First-principles data

B2 VRu [Pm-3m], Nb_V defect, substituted fraction x = 1/16
functional: HSEsol
density of electronic states g(E) within roughly 0.4 eV on either side of the Fermi level: 0.730 states/eV per atom

Ti3GeO8 [P-4m2]
functional: DD-RSH-CAM
calculated largest gap near EF: 4.795 eV
calculated highest occupied to lowest unoccupied eigenvalue gap: 4.795 eV

CsRbSn2Bi2 [Cm]
functional: PET-OMat-S+D3(BJ) (machine-learned potential)
S-wave velocity of the polycrystalline material: 1.259 km s⁻¹
Debye temperature from elastic constants: 120.8 K

TiTaSi, (100) film, about 11 Å thick (on the ordered crystal's own axes), with Zr for the outermost Ti
functional: HSE06
density of electronic states g(E) within roughly 0.2 eV on either side of the Fermi level: 0.546 states/eV per atom